compound  system  theory  remark  result
OH-terminated anatase TiO2(001) (4.7 terminal OH nm⁻²)  Ta atom (in C10H31N5Ta; bonded to 5 N, and to O of the surface) of reacted Ta(NMe2)5 (turned into C10H31N5Ta (with H from the slab, on O)), at a coverage of 0.78/nm²  r2SCAN on r2SCAN+rVV10 geometries  the real surface's full reconstruction is left out; other products may be lower  net Bader charge of the tantalum atom in the ground state 2.63 e; q_Bader(Ta) with the core hole (hole charge included) 2.34 e; extra electrons in the adsorbate's Bader volumes with the core hole relative to the ground state (overestimate of charge transfer) 0.16
bare Ta(110)  surface Ta atom (bonded to 10 Ta, and to N of the adsorbate; 0.3 Å above the adsorbate-free surface's top heavy atom; one of 4 alike) beside the adsorbed product of the step Hf(NMe2)4 → Hf(NMe2)3* + NMe2*, coverage 0.81 per nm²  r2SCAN on r2SCAN+rVV10 geometries  the product may have lower forms  net Bader charge of the tantalum atom in the ground state 0.27 e; q_Bader(Ta) with the core hole (hole charge included) -0.48 e; highest minus lowest initial-state Ta 4f7/2 core-level shift (CLS) among like atoms 0.20 eV
surface-hydroxylated m-ZrO2(-111) (4.5 OH_br/nm²)  Ta atom (bonded to 5 Cl, and to O of the surface) of intact adsorbed TaCl5, at a coverage of 0.75/nm²  r2SCAN on r2SCAN+rVV10 geometries  a bond of the surface opens  net Bader charge of the tantalum atom in the ground state 2.62 e; q_Bader(Ta) with the core hole (hole charge included) 2.36 e; extra electrons in the adsorbate's Bader volumes with the core hole relative to the ground state (overestimate of charge transfer) 0.39
bare cubic TaN(100), distorted  surface Ta atom (bonded to 5 N, and to Cl of the adsorbate; 0.6 Å below the adsorbate-free surface's top heavy atom; one of 2 alike) beside intact adsorbed BCl3, coverage 0.65 per nm²  r2SCAN on r2SCAN+rVV10 geometries  the thin slab distorts; the surface is metastable, as it has a lower form; a bond of the surface opens  net Bader charge of the tantalum atom in the ground state 1.72 e; q_Bader(Ta) with the core hole (hole charge included) 1.23 e